Calculations on a wurtzite-derived magnesium germanium nitride(010) slab (N termination above MgGe, from the bulk band edges) with DFT-r2SCAN yield an ionization energy of 5.93 eV.
With DFT-HSE06, we obtain for a half-Heusler DyNiBi(110) slab (DyNiBi termination above DyNiBi, from the bulk band edges) (remark: 4f levels left out) an ionization energy of 3.60 eV.